Calculated properties

Calculations on neutral Va_Pt (next to 8 Pt and 4 Y) in YCrPt6 (P4/mmm, No. 123) (32-atom cell, from the pure elements) with HSE (remark: doubtful: it includes the strain energy of another functional's geometry) yield a ΔEf of 0.70 eV.
With BEEF-vdW, we obtain for the (100) surface of FePd6Zn5 (C2/m) (6.5 Å film) (remark: doubtful: it includes the strain energy of another functional's geometry) an E_surf of 1.10 J/m^2.
Calculations on the (11-20) surface of MgSc4PdCu2 (R-3m) (9.3 Å film) with HSE yield a computed VBM–CBM gap of 0.00 eV.
With AM05, we obtain for S substituting for P (site 2 of 6) in GaB2P3 (Cm) (1 in 12) (remark: doubtful: it includes the strain energy of another functional's geometry) a substitution energy E_sub of 1.26 eV.
Calculations on SrCuZn2Ga (Imm2, No. 44) with PET-MAD-S 1.6 (machine-learned potential) yield a B0 of 60 GPa.
Calculations on BaPdSiGe2 (I4mm, No. 107) with MACE-MPA-0 (machine-learned potential) yield a B0 of 65 GPa.
Calculations on PbGe3Se6 (Pm, No. 6) with PET-OMat-S (machine-learned potential) (remark: doubtful: it includes the strain energy of another functional's geometry) yield a formation energy per atom of -0.19 eV atom⁻¹.
Calculations on a neutral N vacancy (site 5 of 6) in HfZrTi4N6 (P3m1) (48-atom cell) with SOGGA yield a near-Fermi-level density of states (DOS, window half-width ≈ 0.4 eV) of 0.393 states/eV per atom.
Calculations on ScPd2Pb(110) (Fm-3m, No. 225) (4.7 Å film) with HSE (remark: doubtful: it includes the strain energy of another functional's geometry) yield an E_surf of 0.96 J/m^2.
With WC, we obtain for Ta7W (P-4m2) a near-Fermi-level density of states (DOS, window half-width ≈ 0.4 eV) of 1.072 states/eV per atom.
With SevenNet-0 (machine-learned potential), we obtain for neutral Va_Mg (8-fold site) in Mg3VRh4 (P4/mmm, No. 123) (32-atom cell, from the pure elements) a ΔEf of 3.63 eV.
With SevenNet-0 (machine-learned potential), we obtain for Ir substituting for Ru in RuCoNi2Al4 (P4/mmm) (1 in 4) a substitution energy E_sub of -0.34 eV.
With GGA-PBEsol, we obtain for Cl_Te (site 1 of 3) in Zr5Te6 (P-3m1, No. 164) (1 in 18) a near-Fermi-level density of states (DOS, window half-width ≈ 0.4 eV) of 0.606 states/eV per atom.
Calculations on SrMgIn3(100) (I-4m2, No. 119) (9.3 Å film) with SCAN+rVV10 yield a work function of 3.74 eV.
Calculations on Te substituting for Ag in Ag2CO3 (P21/m) (1 in 12) with MS-B86bl (remark: doubtful: it includes the strain energy of another functional's geometry) yield a substitution energy E_sub of -0.36 eV.
With LDA, we obtain for a free-standing 2D crystal of LiZnCl3 (Cmc2_1, No. 36) (1 layer) an electron effective mass m* of 0.51 m0.